Calculated properties

At the r2SCAN+rVV10 level, K<sub>2</sub>NiVS<sub>4</sub> (Fddd, orthorhombic) shows a rms displacement at 298 K (K, a) of 0.154 Å, a rms displacement at 298 K (K, b) of 0.152 Å, a rms displacement at 298 K (K, c) of 0.161 Å, a rms displacement at 298 K (Ni, a) of 0.095 Å, a rms displacement at 298 K (Ni, b) of 0.131 Å and a rms displacement at 298 K (Ni, c) of 0.144 Å. According to r2SCAN+U, Mn<sub>2</sub>VO<sub>5</sub> (C2/c, monoclinic) has a rms displacement at 298 K (Mn, a) of 0.072 Å, a rms displacement at 298 K (Mn, b) of 0.077 Å, a rms displacement at 298 K (Mn, c) of 0.089 Å, a rms displacement at 298 K (V, a) of 0.063 Å, a rms displacement at 298 K (V, b) of 0.066 Å and a rms displacement at 298 K (V, c) of 0.071 Å. According to r2SCAN meta-GGA, BaNiC<sub>2</sub> (Amm2, orthorhombic) has a rms displacement at 298 K (Ba, a) of 0.083 Å, a rms displacement at 298 K (Ba, b) of 0.085 Å, a rms displacement at 298 K (Ba, c) of 0.084 Å, a rms displacement at 298 K (Ni, a) of 0.083 Å, a rms displacement at 298 K (Ni, b) of 0.069 Å and a rms displacement at 298 K (Ni, c) of 0.070 Å. According to r2SCAN meta-GGA, K<sub>5</sub>Li<sub>2</sub>EuF<sub>10</sub> (Pnma, orthorhombic) has a rms displacement at 298 K (Eu, a) of 0.090 Å, a rms displacement at 298 K (Eu, b) of 0.079 Å, a rms displacement at 298 K (Eu, c) of 0.083 Å, a rms displacement at 298 K (F, a) of 0.130 Å, a rms displacement at 298 K (F, b) of 0.122 Å and a rms displacement at 298 K (F, c) of 0.121 Å. At the r2SCAN meta-GGA level, Cs<sub>2</sub>AsOF<sub>5</sub> (I4mm, tetragonal) shows a rms displacement at 298 K (Cs, c) of 0.170 Å, a rms displacement at 298 K (Cs, perpendicular to c) of 0.160 Å, a rms displacement at 298 K (As, c) of 0.148 Å, a rms displacement at 298 K (As, perpendicular to c) of 0.144 Å, a rms displacement at 298 K (O, c) of 0.150 Å and a rms displacement at 298 K (O, perpendicular to c) of 0.179 Å. According to r2SCAN meta-GGA, KCuSe (P6<sub>3</sub>/mmc, hexagonal) has a rms displacement at 298 K (K, c) of 0.124 Å, a rms displacement at 298 K (K, perpendicular to c) of 0.133 Å, a rms displacement at 298 K (Cu, c) of 0.122 Å, a rms displacement at 298 K (Cu, perpendicular to c) of 0.111 Å, a rms displacement at 298 K (Se, c) of 0.137 Å and a rms displacement at 298 K (Se, perpendicular to c) of 0.093 Å. At the r2SCAN meta-GGA level, CaCuSeF (P4/nmm) shows a rms displacement at 298 K (F, c) of 0.102 Å and a rms displacement at 298 K (F, perpendicular to c) of 0.093 Å. According to r2SCAN meta-GGA, Sr2GdO4 (Pbam) has a rms displacement at 298 K (Sr, a) of 0.074 Å, a rms displacement at 298 K (Sr, b) of 0.091 Å, a rms displacement at 298 K (Sr, c) of 0.078 Å, a rms displacement at 298 K (Gd, a) of 0.072 Å, a rms displacement at 298 K (Gd, b) of 0.072 Å and a rms displacement at 298 K (Gd, c) of 0.065 Å.